Simulation summary

With rev-vdW-DF2, we obtain for CsKRb2Li4Te4 in I4mm, no. 107 a ΔH_mix relative to CsRbLi2Te2 (P4mm) and KRbLi2Te2 (P4mm) of 1.959 meV/atom.